DFT results

Formula; System; Theory; Remark; Quadrupole coupling C_Q of ²H [MHz]; Field-gradient asymmetry η
low-density non-crystalline InGaZnO4 (mass density 5.24 g/cm³); "H atom (neighbours Zn at 1.81 Å (which has 3 O), In at 1.97 Å (4 O); nearest O at 2.79 and 2.97 Å) at an O vacancy holding one H (charge +1; as H on metal; the missing O was bonded to 1 In, 1 Ga and 1 Zn; nearest metals Zn at 1.9 Å, In at 2.2 Å, Zn at 2.7 Å, Ga at 2.9 Å and In at 3.2 Å)"; r²SCAN; "such values missed their lab check, which had only other elements; a learned potential made the glass"; 0.053; 0.08